First-principles data

Formula	Space group	System	Method	Remark	Result
Ni(CH<sub>2</sub>CHCH<sub>2</sub>)(CH<sub>2</sub>CHCH) on a NiSi(010) surface terminated by both Ni and Si atoms (indexed with b < a < c)	-	-	rev-vdW-DF2	-	shortest adsorbate-to-substrate Ni–Si bond distance 2.37 Å; minimum Ni-Ni bond length between adsorbate and surface 2.48 Å; shortest adsorbate-to-substrate C–Si bond distance 1.88 Å; d<sub>max</sub>(Ni-C) within the adsorbate 2.16 Å; maximum C–C bond distance in the adsorbate 1.51 Å
GaP	F-43m	In on Ga's site at the perfect screw dislocation, Burgers vector 1/2⟨110⟩, line along ⟨110⟩, core structure: glide set, reconstructed with a double period, one defect per 15.4 Å of line	HSE06 on r²SCAN geometries	the same calculation in r2SCAN missed its lab check in Si	dislocation binding energy for a Fermi level 0.4 eV above the valence band maximum, positive if attractive 0.39 eV; dislocation binding energy for a Fermi level 1.74 eV above the valence band maximum, positive if attractive 0.39 eV
gaseous WF5(NHMe)	-	name: pentafluoro(methylamido)tungsten	G0W0@ωB97X-D3(BJ)//ωB97X-D3(BJ)	not checked against measurements	IE of occupied level 19, numbered from the top with degenerate levels merged 36.7 eV; IE of occupied level 20, numbered from the top with degenerate levels merged 37.6 eV
a 2-atom Mg cluster on hydroxylated α-Al2O3(0001), with 15.3 bridging OH per nm²	-	unreacted with the surface	rev-vdW-DF2	the same calculation in r2SCAN+rVV10 missed its lab check; the flat form isn't level	heaped or upright minus flat-lying energy difference 0.05 eV
an As vacancy with added F near the interface of pseudomorphic In0.5Ga0.5As on InP(001)	-	0.8 Å into the In0.5Ga0.5As from interface 1	HSE06	one site in one model	net spin polarization N↑ − N↓ in charge state +2 0.00 Bohr magnetons; nearest-neighbor distance of the F atom, to In, charge state +2 2.226 Å; atomic charge of F in the intrinsic atomic orbital basis, charge state +2 -0.56 e
amorphous In-Zn oxide (In:Zn = 1:3)	-	O atom (bonded to 1 In and 2 Zn; 2.94 Å from the defect) at an O vacancy with one H 3.9 Å away (charge -1; as H on metal; the missing O was bonded to 1 In and 3 Zn; the metals nearest to the vacant site are Zn at 1.5 Å, Zn at 1.7 Å, Zn at 1.8 Å, Zn at 2.6 Å and Zn at 2.9 Å)	r2SCAN	not checked against measurements; a learned potential made the glass; metals trap two of the electrons, and in HSE06 such forms are almost never as stable as charge +1; without the cell's charged background, about 0.2 eV higher per unit of positive charge; with the core hole its sign may differ	initial-state ΔBE(O 1s) vs. the O mean in the defect-free film -0.49 eV; O 1s binding energy shift in the initial-state approximation, relative to the same atom without the defect 0.04 eV
reaction Rh(EtCp)(chd)* → Rh(cyclo[CH2CHCHCHCHCH])(EtCp)* + H* on Rh(211) precovered with 7.9 O per nm²	-	1.78 nm² cell, chd: 1,3-cyclohexadiene	harmonic transition-state theory on rev-vdW-DF2	this method missed its lab check on clean surfaces' barriers; the layer rearranges into a higher form than its reference, and a lower one may exist; an adsorbate's ring lies on the surface, and has nearly left its metal; may be too fast, as any rise to the separated fragments isn't counted	base-10 logarithm of the forward reaction rate constant in s⁻¹ at 200 °C 2.4; base-10 logarithm of the forward reaction rate constant in s⁻¹ at 300 °C 4.3; base-10 logarithm of the forward reaction rate constant in s⁻¹ at 400 °C 5.6
(La, Mo)-codoped t-Hf<sub>0.5</sub>Zr<sub>0.5</sub>O<sub>2</sub> (P42/nmc) with dopants on 12.5% and 6.25% of cation sites, respectively	-	unstressed, disorder represented by a single Hf<sub>13</sub>Zr<sub>13</sub>La<sub>4</sub>Mo<sub>2</sub>O<sub>64</sub> quasirandom cell	r²SCAN+rVV10	the tetragonal cell is distorted, and is tetragonal only on average	average Z*<sub>Born</sub>(La) 4.29 e; average Z*<sub>Born</sub>(Hf) 5.30 e; average Z*<sub>Born</sub>(Zr) 5.40 e; average Z*<sub>Born</sub>(Mo) 6.20 e; average Z*<sub>Born</sub>(O) -2.63 e
otherwise H-covered 3C-SiC(001)-2×1	-	reaction SiH2Cl* + H* → SiH2* + HCl(g) (elimination from an adsorbed fragment; the group's Cl leaves with the other site's H, and its Si atom bonds to that site) at the two atoms of one dimer (Si-SiH2Cl and Si-H), 1.52 nm² cell	transition-state theory on r²SCAN+rVV10	not checked against measurements; a higher saddle may lie on the way; other bonds change too	log k (base 10, s⁻¹), 1100 °C 4.2; log k (base 10, s⁻¹), 1350 °C 5.8; log k (base 10, s⁻¹), 1600 °C 6.9
Ni<sub>3</sub>Si	Pm-3m, no. 221	L1₂ structure, shear on (111) along [11-2], all other stresses relaxed	r2SCAN	not checked against measurements; approximate; only a few wavevectors were tested	true stress at the onset of the first instability (soft phonon mode) 4.98 GPa; shear strain (engineering) at the first loss of stability 5.7 %
Pd<sub>2</sub>Si	P-62m, no. 189	free-standing [2-1-10] nanowire (d = 0.47 nm), 8 atoms per unit cell, composition Pd<sub>5</sub>Si<sub>3</sub>, T = 300 K, transport along the wire axis	PBEsol on rescaled r²SCAN geometries	not checked against measurements; partly reconstructed from the ideal cut; functionals differ widely on its moments; another spin state competes	conductance in the ballistic limit (Fermi energy shifted by -0.1 eV) 1.54 G₀; conductance in the ballistic limit (Fermi energy shifted by +0.1 eV) 1.52 G₀
second transition state in the aqueous cleavage of the Ga-O bond of Ga(OH)2(H2O)-OGa(OH)2(H2O) (a cluster model of Ga2O3) by two HF	-	3 further explicit waters, etchant at 1 mol/L, its parts already together, a path on which the metal first binds the new group; at this point: Ga-F forms	ωB97M-V/SMD//B3LYP-D4	-	Wiberg index of the developing Ga···F bond 0.07
the reaction H2O2* → OOH* + H* on Ir(111) precovered with 3.1 acac per nm²	-	1.61 nm² cell, acac: acetylacetonate	harmonic transition-state theory on optB88-vdW//rev-vdW-DF2	the same calculation in rev-vdW-DF2 missed its lab check on clean surfaces' barriers; the layer has a lower arrangement that the search missed; the search may have missed a lower arrangement of the layer	base-10 logarithm of the forward reaction rate constant in s⁻¹ at 200 °C 7.5; base-10 logarithm of the forward reaction rate constant in s⁻¹ at 300 °C 8.1; base-10 logarithm of the forward reaction rate constant in s⁻¹ at 400 °C 8.6
Ru	P6<sub>3</sub>/mmc, no. 194	Co impurity on the (0001) surface, A-type step (close-packed, square microfacet) on the unreconstructed stepped (01-19) surface, terraces averaging 10.5 Å in width between alternating A- and B-type steps, substitutional Co on a first-layer Ru site at the terrace center, 1 Co per 8.1 Å of step length	PBEsol	converged only to about 0.04 eV	work function change relative to the clean surface 0.00 eV
amorphous SiO<sub>2</sub> surface carrying 4.1 × 10¹⁴ OH/cm²	-	band of the O-H stretch of weakly hydrogen-bonded OH bonded to Hf and Si (one mode per cell) at the reacting site after the step O-H* + O-Hf(OMe)3* → (O)2Hf(OMe)2* + MeOH (earlier: Hf(OMe)4 monomer binds at O-H and loses OMe as MeOH), cell area 1.5 nm²	r²SCAN+rVV10	not checked against measurements; one small patch, and a learned potential made the glass; the product may have lower forms	infrared band strength per cell for out-of-plane polarisation 23 km/mol
aqueous conversion of [Co(C2HO4)(H2O)5]²⁺ (octahedral, singlet, ligand bound by 1 carboxyl O, protonated at carboxyl O) to [Co(C2H2O4)(OH)(H2O)3]²⁺ (octahedral, quintet, ligand bound by 2 carboxyl O, protonated at carboxyl O ×2)	-	balanced by liquid water; ligand, in any protonation state: oxalate	ωB97M-V/SMD//B3LYP-D4 with no outer waters	not checked against measurements	standard Gibbs energy change (ΔG°, 25 °C) 50.2 kJ/mol